Computed values

formula; symmetry; case; theory; remark; result
ordered Ga0.125Al0.875N; No. 8; vanadium substituting for aluminum, atomically ordered alloy, substitution at the 4b Wyckoff site, 4 neighbouring N atoms, average site–N distance 1.89 Å; DD-RSH-CAM; "less sure for a partly filled d or f shell; this method missed its lab check"; "(+/2+) CTL above the VBM 1.31 eV; (+/2+) CTL below the CBM 4.67 eV; (0/+) CTL above the VBM 2.32 eV; (0/+) CTL below the CBM 3.67 eV; (-/0) CTL above the VBM 5.15 eV; (-/0) CTL below the CBM 0.84 eV"
B-niobium pentoxide; -; potassium interstitial (K_{i}); HSE; "a lower state may be missing; not converged with the cell's size; the host's gap is unsure; this method missed its lab check"; "(0/+) CTL above the VBM 3.97 eV; (0/+) CTL below the CBM 0.12 eV"
bixbyite lanthanum oxide; -; hafnium substituting for lanthanum (HfLa), lattice site of multiplicity 8 and Wyckoff letter a, bonded to 6 O, bond lengths averaging 2.45 Å; HSE; "spin-orbit coupling matters here, and is left out; a less sure level; may be too shallow; less sure for a partly filled d or f shell; r2SCAN misplaces the host's 4f levels; the host's gap may be too narrow; this method missed its lab check"; "(0/+) CTL above the VBM 4.43 eV; (0/+) CTL below the CBM 0.51 eV"
alpha-Al2O3; R-3c; C on Al's site next to a vacancy of O, net spin 0 μB at charge +3 and 1 μB at charge +2, in a metastable form at charge +3; HISS; "one charge is never the lowest (negative U); this method missed its lab check"; "(2+/3+) CTL above the VBM 3.91 eV; (2+/3+) CTL below the CBM 5.54 eV"